DFT results

| Crystal | Case | Functional | Remark | Result |
|---|---|---|---|---|
| Si(100)-2×1:H, with a single H on every dimer atom | reaction RuCpEt(CO)2 → Ru(C5H5)Et(CO)* + CO (RuCpEt(CO)2 = dicarbonyl(cyclopentadienyl)(ethyl)ruthenium), 1.18 nm² supercell | r²SCAN+rVV10 | this method missed its lab check on barriers; a lower path may exist | activation energy from the adsorbed state 2.31 eV; energy of the transition state with respect to the separated reactants 1.79 eV |
| α-cristobalite SiO2(101) with 4.9 single silanols per nm² | etch step (*NH)(*O)2SiF + CH3F(g) → (*O)2SiF2···*NH(CH3) (CH3F adding across the Si-N back bond; NH in place of one of the site's O neighbours), 1.63 nm² cell | ωB97M-V//r²SCAN+rVV10 with a CCSD(T) cluster correction | r2SCAN+rVV10 missed its lab check on barriers | activation barrier relative to the adsorbed state 2.82 eV; ETS − E_separated reactants 2.49 eV; Eb,rev 3.01 eV |